At the r2SCAN+rVV10 level, a dilute Pt dopant in monoclinic MoTe$_2$ (remark: it replaces Mo; with a chemical potential of -0.87 eV for the replaced atom) shows a heat of solution from its element of -0.31 eV.